## reactant complex of the gas-phase protolysis WHCp2I + HI → WCp2I2 + H2, multiplicity = 1
ωB97X-D3(BJ) results
d(W–H) for the bond broken by the reaction: 1.70 Å
Mayer bond order for the tungsten–hydrogen bond that undergoes cleavage in the reaction: 0.82
d(H–I) for the bond broken by the reaction: 1.64 Å
Mayer bond order for the hydrogen–iodine bond that undergoes cleavage in the reaction: 0.87
W–I distance (bond formed in the reaction): 4.40 Å
Mayer bond order of the new W–I bond made by the reaction: 0.06